DFT results

PdTeO₃ (P2₁/m), under biaxial strain of +1% in the (001) plane by HSE06 -> calculated band-gap energy 2.13 eV
Sc₂AuS (Cmcm), constrained to the Sc₂CuS lattice by r2SCAN -> mean NN distance 2.551 Å, mean distance between the gold site and the 9 closest atoms 2.816 Å
PbMoF₆ (Fm-3m) by PET-OMat-S (machine-learned potential) -> compression modulus 48 GPa
Pt2Ni3 (Immm) by PBEsol -> average volume per atom 12.4 Å^3/atom